Computed values

PtTl2Br2Cl4 [I4/mmm]
functional: r2SCAN+rVV10
mean electron effective mass: 0.56 m_e

angelellite (Fe4O3(AsO4)2) [P-1]
functional: r2SCAN+U
mean electron effective mass: 13.00 m_e

W2CuTbO8 [P-1]
functional: DFT (r2SCAN)
mean electron effective mass: 3.90 m_e

C19H15NO4 [P-1]
functional: r2SCAN+rVV10
mean electron effective mass: 4.10 m_e

Cu2CsBr3 [Cmcm]
functional: r2SCAN+rVV10
mean electron effective mass: 0.36 m_e

KLiPaTe3 [Cmcm]
functional: r2SCAN+rVV10
mean electron effective mass: 5.90 m_e

NbCsS4 [C2/c]
functional: r2SCAN+rVV10
mean electron effective mass: 1.10 m_e

AlFrO2 [Fd-3m]
functional: DFT (r2SCAN)
mean electron effective mass: 0.29 m_e

Cu3Fe4P6O24 [P-1]
functional: r2SCAN+U
mean electron effective mass: 24.00 m_e

CdHgCaF6 [P42nm]
functional: DFT (r2SCAN)
mean electron effective mass: 0.58 m_e

AgCaAs [P4/nmm]
functional: DFT (r2SCAN)
mean electron effective mass: 0.07 m_e

FeRb2SbF6 [I4/mmm]
functional: r2SCAN+U
mean electron effective mass: 19.00 m_e

C9H10Br2O [P-1]
functional: r2SCAN+rVV10
mean electron effective mass: 1.50 m_e

RbLiCoBr4 [P21/m]
functional: r2SCAN+U+rVV10
mean electron effective mass: 32.00 m_e

Nb2GdK3O8 [P-3m1]
functional: DFT (r2SCAN)
mean electron effective mass: 1.10 m_e

InK3Si2O7 [P63/mmc]
functional: DFT (r2SCAN)
mean electron effective mass: 0.47 m_e

Os2Mg4LiH13 [P63/mmc]
functional: DFT (r2SCAN)
mean electron effective mass: 0.93 m_e

TaLaN3 [C2/m]
functional: DFT (r2SCAN)
mean electron effective mass: 1.20 m_e

V2MgO4 [Cm]
functional: r2SCAN+U
mean electron effective mass: 21.00 m_e

Zr2As2O12S [Cc]
functional: DFT (r2SCAN)
mean electron effective mass: 9.00 m_e

CdZnSe2 [Pnma]
functional: r2SCAN+rVV10
mean electron effective mass: 0.12 m_e

Tl2Mn(H2P2O7)2·2H2O [P-1]
functional: r2SCAN+U
mean electron effective mass: 1.20 m_e

spinel cadmium aluminum selenide
functional: DFT (r2SCAN)
mean electron effective mass: 0.13 m_e

Hf2AgTeO8 [Cmmm]
functional: DFT (r2SCAN)
mean electron effective mass: 2.80 m_e

FeNa2GeS4 [I-4]
functional: DFT (r2SCAN)
mean electron effective mass: 4.20 m_e

BaAl2Si2O8 [P-3m1]
functional: DFT (r2SCAN)
mean electron effective mass: 0.58 m_e

H2SeO3 [P212121]
functional: r2SCAN+rVV10
mean electron effective mass: 1.50 m_e

TlCaSbI6 [P312]
functional: r2SCAN+rVV10
mean electron effective mass: 0.70 m_e

NiPr2O4 [P42/ncm]
functional: r2SCAN+U
mean electron effective mass: 0.65 m_e

Sr2NaRbBr6 [R3]
functional: r2SCAN+rVV10
mean electron effective mass: 0.38 m_e

tellurium(IV) oxide [P-1]
functional: DFT (r2SCAN)
mean electron effective mass: 0.99 m_e

ZnB2S4O16 [P21/c]
functional: DFT (r2SCAN)
mean electron effective mass: 0.77 m_e